Relaxed structures from a DFT study of Cr on Ge's site at the Lomer edge dislocation in Ge (Fd-3m)

They can include metastable forms and reference structures, such as a clean host or a free molecule. Learned potentials proposed many of the starting structures, and made any amorphous part.

The defect in the dipole's cell (CrGe559, net moment 3.7 μB), relaxed in r2SCAN:
560
Lattice="19.962 -20.1924 -2.0262 19.9653 20.1924 1.9898 0 0 16.0607" pbc="T T T"
Ge 30.618 -4.78 -0.173
Ge 34.818 -4.943 -0.053
Ge 27.77 -0.551 -0.066
Ge 33.457 -0.553 -0.068
Ge 20.058 -18.033 -0.019
Ge 22.159 -16.589 -0.022
Ge 18.185 -16.539 -0.016
Ge 20.5 -12.267 -0.021
Ge 24.506 -12.268 -0.025
Ge 16.596 -12.212 -0.018
Ge 12.661 -12.09 -0.015
Ge 10.647 -10.769 -0.009
Ge 14.669 -10.769 -0.015
Ge 18.568 -10.792 -0.019
Ge 22.506 -10.814 -0.025
Ge 26.569 -10.842 -0.027
Ge 8.642 -6.778 -0.006
Ge 12.638 -6.778 -0.012
Ge 16.517 -6.611 -0.016
Ge 20.395 -6.485 -0.023
Ge 24.436 -6.436 -0.03
Ge 28.576 -6.295 -0.028
Ge 32.65 -6.301 -0.024
Ge 10.641 -5.482 -0.008
Ge 6.777 -5.272 -0.006
Ge 14.506 -5.27 -0.011
Ge 18.355 -5.054 -0.02
Ge 22.336 -5.025 -0.027
Ge 26.405 -4.937 -0.049
Ge 9.393 -1.316 -0.009
Ge 11.885 -1.316 -0.006
Ge 5.64 -0.823 -0.003
Ge 15.638 -0.822 -0.015
Ge 1.615 -0.743 -0.001
Ge 19.67 -0.741 -0.019
Ge 23.711 -0.681 -0.026
Ge 37.51 -0.683 -0.038
Ge 30.616 -3.256 1.899
Ge 32.983 -1.956 1.947
Ge 19.684 -19.442 1.987
Ge 22.342 -15.156 1.986
Ge 18.369 -15.126 1.99
Ge 20.404 -13.692 1.988
Ge 24.428 -13.734 1.983
Ge 16.525 -13.583 1.99
Ge 10.641 -9.433 1.998
Ge 14.664 -9.429 1.992
Ge 18.567 -9.397 1.989
Ge 22.508 -9.36 1.982
Ge 26.572 -9.34 1.983
Ge 30.61 -9.324 1.977
Ge 8.628 -8.111 2.002
Ge 12.659 -8.11 1.997
Ge 16.593 -7.982 1.993
Ge 20.494 -7.914 1.985
Ge 24.506 -7.908 1.978
Ge 28.577 -7.821 1.97
Ge 10.639 -4.179 1.999
Ge 6.865 -3.909 2.001
Ge 14.414 -3.909 1.996
Ge 18.164 -3.636 1.986
Ge 22.154 -3.59 1.98
Ge 26.277 -3.485 1.967
Ge 34.948 -3.49 1.964
Ge 8.867 -2.605 1.999
Ge 12.413 -2.605 2.002
Ge 5.19 -2.221 2.004
Ge 16.091 -2.219 1.993
Ge 20.047 -2.15 1.989
Ge 24.075 -2.103 1.979
Ge 37.147 -2.105 1.966
Ge 28.244 -1.954 1.95
Ge 8.276 1.971 2.002
Ge 13.007 1.971 1.997
Ge 4.112 2.113 2.005
Ge 17.174 2.112 1.993
Ge 21.197 2.157 1.989
Ge 25.14 2.229 1.988
Ge 36.086 2.231 1.976
Ge 28.842 2.592 1.961
Ge 32.387 2.591 1.962
Ge 10.64 3.245 1.999
Ge 6.306 3.499 2.001
Ge 14.978 3.496 1.997
Ge 19.094 3.6 1.995
Ge 23.077 3.649 1.995
Ge 26.84 3.9 1.981
Ge 34.39 3.9 1.973
Ge 30.615 4.169 1.974
Ge 8.623 7.835 1.999
Ge 12.668 7.834 1.997
Ge 16.748 7.92 1.996
Ge 20.755 7.92 1.992
Ge 24.658 7.977 1.985
Ge 28.593 8.101 1.981
Ge 10.645 9.346 1.994
Ge 14.683 9.348 1.996
Ge 18.747 9.373 1.994
Ge 22.686 9.397 1.988
Ge 26.588 9.422 1.986
Ge 24.731 13.579 1.987
Ge 16.823 13.75 1.992
Ge 20.857 13.701 1.991
Ge 22.897 15.133 1.988
Ge 18.921 15.162 1.988
Ge 20.052 -18.036 3.995
Ge 22.154 -16.591 3.992
Ge 18.175 -16.548 3.994
Ge 20.501 -12.265 3.994
Ge 24.505 -12.268 3.992
Ge 16.595 -12.212 3.998
Ge 12.66 -12.092 4.001
Ge 10.647 -10.77 4.006
Ge 14.668 -10.77 4.001
Ge 18.568 -10.792 3.997
Ge 22.507 -10.812 3.991
Ge 26.57 -10.841 3.99
Ge 8.641 -6.778 4.009
Ge 12.638 -6.778 4.003
Ge 16.519 -6.61 3.999
Ge 20.399 -6.485 3.991
Ge 24.435 -6.442 3.986
Ge 28.563 -6.299 3.977
Ge 32.659 -6.302 3.976
Ge 10.64 -5.482 4.007
Ge 6.775 -5.272 4.009
Ge 14.508 -5.27 4.005
Ge 18.358 -5.054 3.996
Ge 22.341 -5.025 3.99
Ge 26.406 -4.943 3.98
Ge 34.815 -4.947 3.976
Ge 30.611 -4.759 3.957
Ge 9.393 -1.316 4.006
Ge 11.886 -1.316 4.009
Ge 5.635 -0.824 4.011
Ge 15.643 -0.823 4
Ge 1.606 -0.746 4.012
Ge 19.68 -0.744 3.996
Ge 23.728 -0.689 3.988
Ge 37.494 -0.691 3.976
Ge 27.838 -0.557 3.974
Ge 33.391 -0.557 3.97
Ge 7.863 0.554 4.01
Ge 13.416 0.554 4.004
Ge 3.761 0.694 4.012
Ge 17.523 0.693 4.001
Ge 21.572 0.748 3.996
Ge 25.61 0.827 3.99
Ge 35.619 0.828 3.977
Ge 29.367 1.316 3.979
Ge 31.862 1.315 3.98
Ge 10.643 4.78 4.007
Ge 6.44 4.962 4.009
Ge 14.848 4.959 4.005
Ge 18.911 5.033 4.002
Ge 22.887 5.061 4
Ge 26.745 5.263 3.986
Ge 34.479 5.264 3.979
Ge 30.613 5.471 3.981
Ge 8.593 6.316 4.006
Ge 12.693 6.314 4.005
Ge 16.822 6.454 4.004
Ge 20.851 6.495 4.002
Ge 24.734 6.607 3.994
Ge 28.616 6.769 3.989
Ge 32.612 6.77 3.983
Ge 14.686 10.847 4.007
Ge 18.747 10.826 4.001
Ge 22.686 10.791 3.996
Ge 26.585 10.762 3.993
Ge 24.66 12.207 3.994
Ge 16.75 12.279 3.998
Ge 20.76 12.273 3.997
Ge 12.682 12.366 3.997
Ge 19.101 16.597 3.996
Ge 23.082 16.551 3.996
Ge 21.206 18.039 3.994
Ge 19.683 -19.443 6.003
Ge 22.339 -15.158 5.999
Ge 18.368 -15.127 5.999
Ge 20.403 -13.693 5.999
Ge 24.426 -13.737 5.997
Ge 16.524 -13.583 6.006
Ge 10.641 -9.432 6.013
Ge 14.665 -9.428 6.006
Ge 18.568 -9.396 6.004
Ge 22.509 -9.36 5.998
Ge 26.577 -9.333 5.996
Ge 30.609 -9.325 5.994
Ge 8.627 -8.11 6.017
Ge 12.659 -8.109 6.012
Ge 16.594 -7.981 6.008
Ge 20.496 -7.913 6
Ge 24.507 -7.907 5.997
Ge 28.587 -7.81 5.995
Ge 10.639 -4.179 6.014
Ge 6.864 -3.909 6.016
Ge 14.415 -3.909 6.011
Ge 18.167 -3.637 6.002
Ge 22.158 -3.592 5.998
Ge 26.278 -3.489 5.994
Ge 34.947 -3.493 5.991
Ge 30.615 -3.239 5.994
Ge 8.867 -2.605 6.014
Ge 12.413 -2.605 6.017
Ge 5.188 -2.222 6.019
Ge 16.093 -2.219 6.009
Ge 20.051 -2.151 6.005
Ge 24.078 -2.104 6
Ge 37.144 -2.106 5.986
Ge 28.247 -1.959 5.995
Ge 32.98 -1.96 5.991
Ge 8.274 1.971 6.017
Ge 13.008 1.971 6.011
Ge 4.109 2.112 6.02
Ge 17.177 2.111 6.008
Ge 21.202 2.154 6.003
Ge 25.158 2.219 5.998
Ge 36.068 2.221 5.986
Ge 28.841 2.599 5.99
Ge 32.388 2.599 5.992
Ge 10.64 3.243 6.013
Ge 6.304 3.498 6.016
Ge 14.979 3.495 6.012
Ge 19.098 3.597 6.009
Ge 23.086 3.64 6.006
Ge 26.841 3.906 5.998
Ge 34.389 3.906 5.99
Ge 30.615 4.174 5.994
Ge 8.623 7.835 6.014
Ge 12.668 7.833 6.013
Ge 16.748 7.919 6.013
Ge 20.753 7.923 6.006
Ge 24.659 7.977 6.001
Ge 28.594 8.099 5.997
Ge 10.645 9.346 6.011
Ge 14.683 9.346 6.013
Ge 18.746 9.374 6.008
Ge 22.687 9.396 6.003
Ge 26.589 9.421 6.001
Ge 24.729 13.579 6.001
Ge 16.823 13.745 6.007
Ge 20.854 13.701 6.005
Ge 22.893 15.133 6.003
Ge 18.915 15.163 6.003
Ge 20.056 -18.035 8.01
Ge 22.157 -16.59 8.007
Ge 18.184 -16.54 8.005
Ge 20.499 -12.267 8.008
Ge 24.505 -12.269 8.002
Ge 16.596 -12.212 8.013
Ge 12.66 -12.09 8.016
Ge 10.646 -10.77 8.021
Ge 14.668 -10.769 8.015
Ge 18.567 -10.792 8.011
Ge 22.505 -10.814 8.005
Ge 26.569 -10.843 8.001
Ge 8.641 -6.778 8.024
Ge 12.638 -6.777 8.018
Ge 16.519 -6.61 8.014
Ge 20.399 -6.485 8.007
Ge 24.435 -6.442 8.006
Ge 28.564 -6.3 8.012
Ge 32.66 -6.302 8.011
Ge 10.64 -5.482 8.023
Ge 6.775 -5.271 8.024
Ge 14.507 -5.27 8.02
Ge 18.358 -5.054 8.012
Ge 22.341 -5.025 8.009
Ge 26.406 -4.943 8.01
Ge 34.815 -4.947 8.006
Ge 30.611 -4.759 8.031
Ge 9.393 -1.316 8.021
Ge 11.886 -1.316 8.024
Ge 5.635 -0.824 8.027
Ge 15.643 -0.823 8.015
Ge 1.606 -0.746 8.028
Ge 19.68 -0.744 8.011
Ge 23.728 -0.689 8.008
Ge 37.494 -0.691 7.996
Ge 27.837 -0.556 8.015
Ge 33.39 -0.557 8.011
Ge 7.863 0.554 8.024
Ge 13.416 0.554 8.019
Ge 3.761 0.694 8.027
Ge 17.523 0.693 8.016
Ge 21.572 0.749 8.013
Ge 25.61 0.828 8.01
Ge 35.619 0.828 7.996
Ge 29.367 1.316 8.002
Ge 31.862 1.315 8.004
Ge 10.643 4.779 8.021
Ge 6.439 4.961 8.023
Ge 14.848 4.958 8.019
Ge 18.912 5.031 8.015
Ge 22.886 5.061 8.008
Ge 26.744 5.263 8.007
Ge 34.478 5.265 8
Ge 30.612 5.471 8.004
Ge 8.594 6.314 8.021
Ge 12.692 6.313 8.02
Ge 16.824 6.45 8.018
Ge 20.851 6.494 8.012
Ge 24.734 6.606 8.009
Ge 28.616 6.769 8.006
Ge 32.612 6.77 8
Ge 18.746 10.825 8.016
Ge 22.685 10.792 8.011
Ge 26.585 10.762 8.008
Ge 14.679 10.855 8.019
Ge 24.659 12.208 8.009
Ge 16.748 12.28 8.017
Ge 20.757 12.274 8.013
Ge 12.668 12.381 8.02
Ge 19.097 16.595 8.014
Ge 23.079 16.551 8.011
Ge 21.203 18.039 8.01
Ge 19.693 -19.441 10.017
Ge 22.342 -15.156 10.015
Ge 18.368 -15.128 10.017
Ge 20.402 -13.694 10.015
Ge 24.428 -13.735 10.011
Ge 16.525 -13.584 10.021
Ge 10.641 -9.432 10.028
Ge 14.664 -9.428 10.021
Ge 18.567 -9.397 10.018
Ge 22.507 -9.362 10.012
Ge 26.571 -9.341 10.008
Ge 30.609 -9.324 10.012
Ge 8.627 -8.11 10.032
Ge 12.659 -8.11 10.027
Ge 16.593 -7.982 10.022
Ge 20.494 -7.914 10.016
Ge 24.505 -7.909 10.015
Ge 28.575 -7.822 10.019
Ge 10.639 -4.179 10.029
Ge 6.865 -3.909 10.032
Ge 14.414 -3.909 10.026
Ge 18.164 -3.636 10.017
Ge 22.154 -3.589 10.016
Ge 26.277 -3.486 10.021
Ge 34.948 -3.49 10.019
Ge 8.867 -2.605 10.029
Ge 12.412 -2.605 10.032
Ge 5.189 -2.221 10.034
Ge 16.091 -2.218 10.024
Ge 20.047 -2.15 10.021
Ge 24.076 -2.103 10.02
Ge 37.147 -2.106 10.006
Ge 28.243 -1.953 10.04
Ge 32.983 -1.955 10.035
Ge 8.275 1.971 10.031
Ge 13.006 1.971 10.026
Ge 4.111 2.113 10.034
Ge 17.174 2.112 10.022
Ge 21.197 2.157 10.018
Ge 25.139 2.23 10.008
Ge 36.085 2.231 9.998
Ge 28.841 2.593 10.019
Ge 32.387 2.592 10.022
Ge 10.64 3.243 10.028
Ge 6.305 3.498 10.03
Ge 14.978 3.495 10.026
Ge 19.094 3.598 10.024
Ge 23.076 3.649 10.015
Ge 26.84 3.9 10.015
Ge 34.39 3.9 10.007
Ge 30.615 4.169 10.013
Ge 8.622 7.834 10.028
Ge 12.668 7.833 10.027
Ge 16.748 7.919 10.023
Ge 20.754 7.92 10.02
Ge 24.658 7.977 10.016
Ge 28.592 8.101 10.012
Ge 10.645 9.346 10.03
Ge 14.682 9.347 10.025
Ge 18.747 9.372 10.023
Ge 22.686 9.396 10.018
Ge 26.588 9.421 10.016
Ge 24.729 13.579 10.016
Ge 16.823 13.745 10.026
Ge 20.854 13.701 10.021
Ge 22.893 15.133 10.019
Ge 18.915 15.163 10.023
Ge 30.616 -3.256 10.089
Ge 20.057 -18.033 12.026
Ge 22.159 -16.589 12.022
Ge 18.18 -16.543 12.025
Ge 20.5 -12.267 12.024
Ge 24.506 -12.268 12.019
Ge 16.596 -12.212 12.028
Ge 12.661 -12.091 12.031
Ge 10.646 -10.77 12.036
Ge 14.669 -10.769 12.03
Ge 18.568 -10.792 12.027
Ge 22.505 -10.814 12.021
Ge 26.569 -10.842 12.019
Ge 8.641 -6.778 12.039
Ge 12.637 -6.778 12.033
Ge 16.517 -6.611 12.029
Ge 20.395 -6.486 12.021
Ge 24.435 -6.438 12.02
Ge 28.574 -6.297 12.016
Ge 32.647 -6.298 12.015
Ge 10.64 -5.482 12.037
Ge 6.777 -5.271 12.039
Ge 14.506 -5.27 12.035
Ge 18.354 -5.054 12.027
Ge 22.335 -5.025 12.025
Ge 26.403 -4.939 12.039
Ge 34.818 -4.943 12.035
Ge 9.393 -1.316 12.037
Ge 11.885 -1.316 12.039
Ge 5.639 -0.823 12.042
Ge 15.638 -0.822 12.03
Ge 1.615 -0.743 12.042
Ge 19.67 -0.741 12.026
Ge 23.711 -0.68 12.023
Ge 37.509 -0.684 12.011
Ge 7.865 0.555 12.04
Ge 13.414 0.555 12.034
Ge 3.767 0.696 12.042
Ge 17.517 0.694 12.031
Ge 21.561 0.75 12.026
Ge 25.586 0.846 12.011
Ge 35.641 0.843 12
Ge 29.359 1.285 12.021
Ge 31.869 1.282 12.022
Ge 10.643 4.78 12.036
Ge 6.44 4.961 12.038
Ge 14.848 4.959 12.034
Ge 18.91 5.033 12.03
Ge 22.887 5.059 12.026
Ge 26.743 5.262 12.021
Ge 34.48 5.263 12.014
Ge 30.612 5.474 12.017
Ge 8.593 6.315 12.037
Ge 12.692 6.314 12.035
Ge 16.821 6.453 12.032
Ge 20.852 6.493 12.029
Ge 24.733 6.606 12.025
Ge 28.614 6.769 12.021
Ge 32.613 6.77 12.014
Ge 14.684 10.848 12.031
Ge 18.747 10.825 12.031
Ge 22.686 10.791 12.025
Ge 26.585 10.762 12.023
Ge 24.659 12.208 12.024
Ge 16.75 12.279 12.035
Ge 20.759 12.273 12.028
Ge 12.679 12.369 12.044
Ge 19.101 16.597 12.031
Ge 23.082 16.551 12.027
Ge 21.206 18.039 12.026
Ge 33.455 -0.554 12.05
Ge 27.767 -0.548 12.05
Ge 30.611 -4.777 12.163
Ge 19.694 -19.441 14.034
Ge 22.342 -15.156 14.031
Ge 18.369 -15.128 14.033
Ge 20.403 -13.694 14.031
Ge 24.428 -13.735 14.028
Ge 16.525 -13.584 14.035
Ge 10.641 -9.432 14.042
Ge 14.664 -9.428 14.037
Ge 18.567 -9.397 14.034
Ge 22.508 -9.361 14.028
Ge 26.574 -9.338 14.026
Ge 30.61 -9.319 14.025
Ge 8.627 -8.11 14.047
Ge 12.659 -8.109 14.042
Ge 16.593 -7.981 14.038
Ge 20.494 -7.913 14.031
Ge 24.505 -7.909 14.027
Ge 28.575 -7.816 14.025
Ge 10.64 -4.18 14.045
Ge 6.869 -3.909 14.047
Ge 14.41 -3.909 14.041
Ge 18.151 -3.637 14.032
Ge 22.122 -3.588 14.028
Ge 26.22 -3.437 14.023
Ge 35.004 -3.444 14.022
Cr 30.611 -3.043 14.028
Ge 8.869 -2.605 14.044
Ge 12.411 -2.605 14.047
Ge 5.197 -2.221 14.05
Ge 16.083 -2.218 14.039
Ge 20.027 -2.149 14.035
Ge 24.031 -2.106 14.03
Ge 37.191 -2.11 14.017
Ge 28.202 -1.977 14.022
Ge 33.024 -1.985 14.023
Ge 8.276 1.972 14.047
Ge 13.006 1.972 14.041
Ge 4.112 2.114 14.05
Ge 17.173 2.113 14.038
Ge 21.196 2.158 14.033
Ge 25.143 2.226 14.029
Ge 36.082 2.227 14.016
Ge 28.845 2.593 14.021
Ge 32.383 2.592 14.023
Ge 10.64 3.244 14.044
Ge 6.306 3.499 14.046
Ge 14.977 3.496 14.042
Ge 19.093 3.599 14.039
Ge 23.08 3.645 14.036
Ge 26.842 3.898 14.028
Ge 34.387 3.898 14.02
Ge 30.615 4.172 14.024
Ge 8.623 7.835 14.044
Ge 12.668 7.833 14.042
Ge 16.747 7.92 14.04
Ge 20.754 7.92 14.036
Ge 24.657 7.978 14.031
Ge 28.592 8.101 14.027
Ge 10.645 9.346 14.047
Ge 14.683 9.348 14.042
Ge 18.747 9.372 14.039
Ge 22.686 9.397 14.034
Ge 26.588 9.422 14.032
Ge 24.731 13.579 14.031
Ge 16.823 13.749 14.041
Ge 20.857 13.701 14.036
Ge 22.896 15.133 14.035
Ge 18.92 15.162 14.039
Ge 13.414 0.555 16.05
Ge 17.517 0.695 16.047
Ge 21.561 0.751 16.043
Ge 25.587 0.844 16.049
Ge 35.642 0.845 16.035
Ge 29.36 1.284 16.021
Ge 31.869 1.282 16.023
Ge 14.848 4.959 16.049
Ge 18.91 5.033 16.046
Ge 22.887 5.06 16.042
Ge 26.743 5.261 16.033
Ge 34.48 5.263 16.026
Ge 30.612 5.475 16.029
Ge 16.822 6.453 16.049
Ge 20.852 6.493 16.046
Ge 24.734 6.606 16.039
Ge 28.614 6.769 16.036
Ge 32.614 6.77 16.029
Ge 18.748 10.825 16.047
Ge 22.686 10.792 16.041
Ge 26.585 10.763 16.038
Ge 14.682 10.851 16.049
Ge 24.659 12.208 16.039
Ge 16.75 12.278 16.047
Ge 20.759 12.273 16.043
Ge 19.133 16.599 16.044
Ge 23.095 16.551 16.042
Ge 21.226 18.04 16.041
Ge 7.866 0.555 16.055
Ge 3.767 0.696 16.058
Ge 10.643 4.781 16.051
Ge 6.44 4.961 16.054
Ge 8.593 6.316 16.052
Ge 12.693 6.314 16.05
Ge 12.681 12.375 16.051
